Calculated properties

reaction Ir(MeCp)* → Ir(cyclo[C(CH2)CHCHCHCH])* + H* on Ir(211) / rev-vdW-DF2 / stretched C-H bond length in the TS geometry (bond breaking) 1.41 Å / magnitude of the TS imaginary frequency with the slab atoms held fixed 846 cm^-1 / net charge on the adsorbate at the saddle point (Bader partitioning) 0.27 e / E_ZPE(TS) − E_ZPE(IS) -0.15 eV
a-InGaZnO₄, O atom (bonded to 2 In, 1 Ga and 1 Zn; 3.08 Å from the defect) at interstitial H (charge +1; as a hydroxyl; nearest metals In at 2.4 Å, Zn at 2.5 Å, Zn at 2.6 Å, In at 2.6 Å and Ga at 2.7 Å) / r2SCAN meta-GGA (remark: not checked against measurements; a learned potential made the glass; without the cell's charged background, about 0.2 eV higher per unit of positive charge; with the core hole its sign may differ) / initial-state contribution to the O 1s binding energy shift from the average over O atoms in the defect-free film 0.38 eV / initial-state O 1s core-level binding energy shift relative to the same atom in the defect-free structure 0.09 eV
tetragonal GeSi₃ in No. 115, Arᵢ, alloy with ordered site occupancies / HSE06 hybrid DFT (remark: a lower state may be missing; this method missed its lab check) / only stable charge state 0.00 e
hydrogen interstitial (H_i) in a-In-Ga-Zn-O with In:Ga:Zn = 2:2:1, realization no. 3 of the 168-atom cell / r²SCAN + transition-state theory (remark: a learned potential made the glass; the activation energy is too high, to judge by measurements) / Arrhenius activation energy of the defect diffusivity (q = +1, 100–400 °C) 1.21 eV / log₁₀(D₀ / cm² s⁻¹) for charge state +1, 100–400 °C -1.8